Calculated properties

- Tb₀.₉Ta₀.₁O₁.₃₇N₀.₁₅/GaN insulator-semiconductor interface: dielectric-dependent PBE0 (remark: a learned potential made the glass; 4f levels left out) computed gate dielectric bandgap 4.676 eV
- Mg₀.₆Sc₀.₄O₀.₈₇N₀.₂₂/GaN insulator-semiconductor interface: dielectric-dependent PBE0 (remark: a learned potential made the glass) computed gate dielectric bandgap 4.247 eV
- MgO/single-layer MoTe₂ insulator-semiconductor interface: dielectric-dependent PBE0 (remark: a learned potential made the glass; this method failed its lab check) computed gate dielectric bandgap 5.660 eV
- amorphous Y0.6Mg0.4O0.79N0.34 on 4H-SiC: dielectric-dependent PBE0 (remark: a learned potential made the glass) computed gate dielectric bandgap 3.585 eV
- amorphous P2Si2O9 on Si: dielectric-dependent PBE0 (remark: a learned potential made the glass; this method failed its lab check) computed gate dielectric bandgap 9.201 eV
- amorphous B0.7La0.3O1.09N0.27 on GaN: dielectric-dependent PBE0 (remark: a learned potential made the glass) computed gate dielectric bandgap 6.359 eV
- Ta₀.₈Zr₀.₂O₂.₄/SiGe₃ insulator-semiconductor interface: dielectric-dependent PBE0 (remark: a learned potential made the glass; this method failed its lab check) computed gate dielectric bandgap 5.563 eV
- Ti₀.₉Y₀.₁O₁.₉₅/Si insulator-semiconductor interface: dielectric-dependent PBE0 (remark: a learned potential made the glass; this method failed its lab check) computed gate dielectric bandgap 4.659 eV
- Ca₀.₂Sr₀.₈O/4H-SiC insulator-semiconductor interface: dielectric-dependent PBE0 (remark: a learned potential made the glass) computed gate dielectric bandgap 4.252 eV
- amorphous Hf2Sc2O7 on monolayer WSe2: dielectric-dependent PBE0 (remark: a learned potential made the glass; this method failed its lab check) computed gate dielectric bandgap 6.078 eV
- amorphous Hf0.9Si0.1O2 on Ge: dielectric-dependent PBE0 (remark: a learned potential made the glass; this method failed its lab check) computed gate dielectric bandgap 6.480 eV
- amorphous Ta0.8Al0.2O2.3 on GaN: dielectric-dependent PBE0 (remark: a learned potential made the glass) computed gate dielectric bandgap 5.668 eV